Ba2SrTi3O9 (Pmm2), +2% uniaxial strain along [010] by r2SCAN meta-GGA => E_strain 3.559 meV per atom, uniaxial stress (tension positive) 4.460 GPa